DFT results

| crystal | space group | case | functional | remark | CBM effective mass [mₑ] |
|---|---|---|---|---|---|
| trigonal Zn4TeSSe2 | P3m1, no. 156 | (0001)-plane biaxial strain: -2% | LDA | doubtful: the gap is so narrow that the bands may be inverted | 0.11 |
| Y$_{2}$ScInN$_{4}$ | I$\bar{4}$m2 | +1.5% (001) biaxial strain | PBE | - | 0.34 |